Simulation summary

When YSH (P63/mmc) is calculated with DD-RSH-CAM, the computed E_gap is 3.00 eV.